Simulation summary

Calculations on a Pt atom (in C8H13Pt; bonded to 4 C, and to N and Ga of the surface) of reacted Pt(MeCp)Me3 (split into C8H13Pt (on Ga and N) and CH3 (on Ga)) on GaN(10-10) (clean surface) (coverage 1.01 per nm²) with r2SCAN ΔSCF on r2SCAN+rVV10 geometries (remark: not checked against measurements; other products may be lower; less sure for a transition metal in a compound) yield a core-level Pt 4f7/2 binding-energy shift (relative to Pt bonded to 8 C in gaseous Pt(MeCp)Me3) of -0.99 eV, an initial-state part of the Pt 4f7/2 shift (relative to Pt bonded to 8 C in gaseous Pt(MeCp)Me3) of 0.65 eV and a final-state (screening) part of the Pt 4f7/2 shift (relative to Pt bonded to 8 C in gaseous Pt(MeCp)Me3) of -1.64 eV.
With HSE06, we obtain for a Bi-on-Cd substitution in wurtzite CdS in P63mc (with the pure elements as reservoirs) (remark: not checked against measurements) a defect formation energy E^f for a mid-gap Fermi level of 1.44 eV, an energetically most favorable charge state, Fermi level halfway between VBM and CBM of 1 e and a formation energy at the VBM for charge state +1 of 0.33 eV.
Calculations on Nb_4/hydroxylated α-Al2O3(0001) with 15.3 μ-OH per nm² (lowest form found, unreacted with the surface) with rev-vdW-DF2 (remark: the same calculation in r2SCAN+rVV10 missed its lab check; rests on an intact structure that is metastable against reacting with the surface; the program warned about an electronic state) yield a cluster binding energy per atom with respect to atoms in vacuum (> 0 if bound) of 4.38 eV.
With r2SCAN ΔSCF on HSE06 geometries, we obtain for an added Sn atom (bonded to 5 O at 1.96 to 2.13 Å; 0.5 Å into the amorphous InGaZnO4 from the interface) at Sn on Ga's site with added H (charge +2; 1.1 Å into the amorphous InGaZnO4 from the interface) in a stack of a-Al2O3/a-InGaZnO4 stack (remark: atoms' shifts narrowly missed their lab check; one small model of the interface; includes a wider rearrangement of the stack) a Sn 3d5/2 core-level binding energy referenced to the a-InGaZnO4 VBM (calibrated against one experimental line) of 485.77 eV.
With rev-vdW-DF2//r2SCAN+rVV10, we obtain for the removal of one surface atom as Ti(g) on rearranged form of bare C54-TiSi2(001), after adsorbing 3.8 N per nm² (1.57 nm² cell) (remark: not checked against measurements; a rebuilt layer, which a real surface needn't reach; an upper bound) an energy required for removal at the least strongly held site found, any ligands being taken from the surface of 7.98 eV.
Calculations on the reaction H* + H* → H2(g) (recombinative desorption) at two top atoms that face each other across a trough (Ge-H and Sn-H) on Ge(110):H (1.36 nm² cell) with transition-state theory on rev-vdW-DF2//r2SCAN+rVV10 (remark: r2SCAN+rVV10 missed its lab check on barriers) yield a decadic logarithm of the kinetic constant for passing over the barrier, k in s⁻¹, at 300 °C of 6.1, a decadic logarithm of the kinetic constant for passing over the barrier, k in s⁻¹, at 400 °C of 7.4 and a decadic logarithm of the kinetic constant for passing over the barrier, k in s⁻¹, at 500 °C of 8.3.
With HSE06 ΔSCF on r2SCAN geometries, we obtain for a Zn atom (neighbours O at 2.09, 2.11, 2.13, 2.17 and 2.40 Å; H at 1.78 Å; nearest metal Zn at 2.78 Å; 1.78 Å from the defect) at interstitial H (charge -1; as H on metal; nearest metals Zn at 1.8 Å, In at 1.9 Å, In at 2.9 Å, In at 3.3 Å and In at 3.4 Å) in amorphous In-Ga-Zn oxide (In:Ga:Zn = 10:1:1) (remark: not checked against measurements; a learned potential made the glass; the structure isn't a minimum in HSE06; usually not the lowest form at this charge; without the cell's charged background, about 0.2 eV higher per unit of positive charge) a Zn 2p core-level binding energy shift relative to the Zn average in the defect-free film of -0.27 eV.
Calculations on O_i near the SiO2/Si0.5Ge0.5(001) interface, Si0.5Ge0.5 strained to Si (0.1 Å into the Si0.5Ge0.5 from interface 1, bonded to 2 Si at charge 0, bonded to 2 Si at charge -2) with HSE06 (remark: one site in one model; one charge is only metastable; its rebonding leaves an atom further out short of a bond; this method missed its lab check) yield a (0/-1) charge transition level above the VBM of Si0.5Ge0.5 of 3.11 eV, a CTL (0/-1) depth below the Si0.5Ge0.5 CBM of -2.38 eV, a thermodynamic charge-state transition energy (0/-1) measured from the valence band top of amorphous SiO2 of 7.11 eV, an E_C − E_t (0/-1, a-SiO2) of 0.37 eV, a (0/-2) charge transition level above the VBM of Si0.5Ge0.5 of 1.77 eV and a CTL (0/-2) depth below the Si0.5Ge0.5 CBM of -1.03 eV.
Calculations on a Ta-on-Ga substitution in zincblende AsGa (charge +2, atom: As with 1 Ta at 2.47 Å and 3 Ga at 2.53 Å, 2.5 Å from the defect) with HSE06 ΔSCF on r2SCAN geometries (remark: such values missed their lab check; one k-point can split like atoms by about 0.3 eV) yield an As 3d core-level shift relative to the perfect crystal of 0.56 eV.
With LAK on r2SCAN geometries, we obtain for an O atom (bonded to 1 In and 2 Ga; 3.05 Å from the defect) at interstitial H (charge -1; as H on metal; nearest metals Ga at 1.5 Å, Ga at 3.0 Å, Ga at 3.0 Å, Ga at 3.2 Å and Ga at 3.3 Å) in amorphous In-Ga-O with In:Ga = 1:5 (remark: such values missed their lab check; a learned potential made the glass; usually not the lowest form at this charge) a ¹⁷O NMR quadrupolar coupling parameter C_Q of 5.46 MHz.
With HSE06 on r2SCAN geometries, we obtain for an O atom (bonded to 3 In and 1 Zn; 3.20 Å from the defect) at an O vacancy (charge +2; the missing O was bonded to 1 In, 2 Ga and 1 Zn; nearest metals Ga at 2.1 Å, Ga at 2.3 Å, In at 2.7 Å, Ga at 3.0 Å and Zn at 3.0 Å) in amorphous 2:1:1 indium-gallium-zinc oxide (remark: such values missed their lab check; a learned potential made the glass; includes a lasting rearrangement of the glass) a ¹⁷O NMR quadrupolar coupling parameter C_Q of 5.01 MHz.
Calculations on the reaction AsH3(g) + Cl* → AsH2* + HCl(g) (exchange with a surface group; the two bonds swap partners) at a surface Ge atom on Ge(110):Cl (1.36 nm² cell) with ωB97M-V//r2SCAN+rVV10 (remark: not checked against measurements; includes the strain of a crowded layer) yield an adsorption energy before reaction (negative if bound) of -0.22 eV, a reaction energy from separated reactants to separated products of -0.21 eV, a reaction energy to the adsorbed product state, referenced to the separated reactants, before desorption of -0.42 eV and an E_des of the gaseous product of 0.21 eV.